DFT results

| crystal | space group | theory | result |
|---|---|---|---|
| FeSb₂O₃Br₂ | P1̄, #2 | r²SCAN+U+rVV10 | electron effective mass at 9° from [11̄0] 0.49 m₀; electron effective mass at 18° from [110] 0.76 m₀; electron effective mass m_e* at 8° from the (001) normal 1.9 m₀ |
| C₁₂H₈N₆ | P2₁/c, #14 | r²SCAN+rVV10 | m_e*[010] 2.4 m₀; electron effective mass along a 3.4 m₀ |
| CrPaO₅ | C2, #5 | r²SCAN | m_e*[010] 3.4 m₀; electron effective mass along a 3.7 m₀ |
| Ca₂Te₃O₈ | C2/c, #15 | r²SCAN | electron effective mass at 4° from [101̄] 0.57 m₀; electron effective mass at 9° from [101] 2.3 m₀; m_e*[010] 2.4 m₀ |
| Ba₃CaMo₂O₉ | C2, #5 | r²SCAN+U | m_e*[010] 0.75 m₀; electron effective mass at 18° from [101] 5.4 m₀ |
| C7H7N5 | P21/c | r²SCAN+rVV10 | electron mass in a direction 18° away from the perpendicular to the b–c plane 1.7 m₀; electron m* at 18° relative to the c axis 4.4 m₀; m_e*[010] 4.5 m₀ |
| KVCl₄ | I4̄, #82 | r²SCAN+U+rVV10 | in-plane (ab) electron effective mass 7.1 m₀; electron mass parallel to the c-axis 13 m₀ |
| PbGa₂UCl₈ | P2/m, #10 | r²SCAN+rVV10 | conduction-band effective mass along the [101] axis 10 m₀; electron effective mass at 7° from [101̄] 36 m₀ |